DFT results

Ca-Ag-Al compound Ca3Ag2Al7 [R-3m] by DFT (r2SCAN) => mean on site force constant (Ca) 72 N/m, mean on site force constant (Ag) 73 N/m, mean on site force constant (Al) 86 N/m